According to HSE06 (VASP), oxygen on Ir(111) at +3% strain has an energy of adsorption of oxygen at 1/4 ML surface coverage of -1.50 eV and a ΔWF at 1/4 ML coverage of 0.17 eV.

According to PET-MAD (a learned potential), the Si-doped Rh Σ11(113) GB (tight substitutional site, 2× cell) has an energy of segregation per defect of -0.102 eV, a specific grain-boundary energy of 0.363 J/m² and an excess volume of 0.662 Å.